compound, symmetry, system, measured, functional, calculated band gap [eV]
monoclinic Li2CaThTe4, #10, -, -, CAM-B3LYP, 4.33
tetragonal ordered Sn0.25Si0.75, #115, "+3% uniaxial strain along [100], other dimensions held", -, revM11, 4.42
monoclinic ZrSe2I2, #12, +2% biaxial strain in the (001) plane, -, LDA, 0.97
trigonal Rb2YScS4, #164, on the lattice of Cs2YScS4, -, MS-PBEl, 2.52
delta-NbNi3, -, -0.8% biaxial strain in the (010) plane, -, HSE06, 0.00
orthorhombic TiIr, #51, -, "TiIr (phase not stated): band gap 0 eV (a metal, no gap)", HSE06, 0.00
tetragonal RbLi2BN2, #139, -, -, HSEsol, 4.36
NbPtAl2, P4/mmm, -0.75% uniaxial strain along [001], -, PBEsol, 0.00
monoclinic Al4N2PSb, #6, -, -, HSE06, 0.00
hexagonal V2InN, #194, on the lattice of Ti2InN, -, HSE06, 0.00
Sc4GeO8, C2/m, -, -, HSE06, 5.18
NaScCu2Cl6, R-3, -, -, HSE06, 3.65